| Crystal | Symmetry | Case | Theory | Enthalpy of formation [eV/atom] | experimental value |
|---|---|---|---|---|---|
| elpasolite Cs2F6InNa | - | - | r2SCAN0 | -3.08 | - |
| Pd2Rh | I4/mmm, tetragonal | - | r2SCAN | 0.05 | - |
| CNZr6 | P-31c, trigonal | - | LDA | -0.76 | - |
| BeTi36 | P-3m1, trigonal | ISPIN = 1 | r2SCAN | 0.07 | - |
| CF4 (carbon tetrafluoride) | C2/c, monoclinic | - | r2SCAN+rVV10 | -2.04 | - |
| O48SnSr7W16 | Cm, monoclinic | - | r2SCAN+U | -2.39 | - |
| S3Tl3Y | P21/m, monoclinic | - | r2SCAN+rVV10 | -1.18 | - |
| Co3Ga2Ge | Cmmm | no spin | r2SCAN | -0.04 | - |
| CaCu4Si4Y | P4/mmm, tetragonal | - | r2SCAN | -0.54 | - |
| Rb2PaF7 | C2/c | - | r2SCAN | -3.78 | - |
| BaMgO8Si2Sr2 | P-3m1, trigonal | - | r2SCAN+rVV10 | -3.33 | - |
| MgPdSr | Pnma, orthorhombic | - | r2SCAN | -0.54 | - |
| CuPdSe4 | P2/c, monoclinic | - | r2SCAN | -0.18 | - |
| Ag24Mg7CdF48 | P-1 | - | r2SCAN | -1.94 | - |
| CoPd2Pt2 | I4/mmm, tetragonal | - | r2SCAN | -0.11 | - |
| S2Se3Y4 | C2/m, monoclinic | - | r2SCAN | -2.21 | - |
| CuGa3As2Te2 | P-4m2 | - | HSE06+D3 | -0.37 | - |
| Cd4MgTe5 | I-4m2, tetragonal | - | r2SCAN+rVV10 | -0.62 | - |
| half-Heusler PtSnTi | - | - | optB86b-vdW | -0.82 | - |
| AlAsSZn | R3m, rhombohedral | - | r2SCAN+rVV10 | -0.79 | - |
| Bi24OsS48Sb7 | P1, triclinic | - | r2SCAN+rVV10 | -0.36 | - |
| O3Rb3Tl | P21/c, monoclinic | - | r2SCAN | -1.21 | - |
| O32TcV8Y7 | I-4, tetragonal | - | r2SCAN | -3.08 | - |
| Nb3Sc2Si3 | Cmcm, orthorhombic | - | r2SCAN | -0.74 | - |
| AsCaFeO5 | P212121, orthorhombic | - | HSE06 | -1.98 | - |
| InRh3Se2Sn | R-3m, rhombohedral | - | r2SCAN+rVV10 | -0.53 | - |
| alpha-zirconium monosilicide | - | - | r2SCAN | -0.98 | formation enthalpy = -37 kcal/mol (FeB type, 298 K) |
| TlDySe2 | R-3m | - | r2SCANh | -1.66 | - |
| Co2P (dicobalt phosphide) | P-6, hexagonal | - | r2SCAN | -0.40 | Co2P (Pnma): formation enthalpy = -44.8 kcal/mol (298 K) |
| Na2Sn2Ge2O7 | P-3 | - | r2SCAN | -1.77 | - |
| Ag16B8Ga7Se32Tl | I-4, tetragonal | - | HSE06 | -0.35 | - |
| MoTa2Ti | Immm, orthorhombic | - | r2SCAN | -0.07 | - |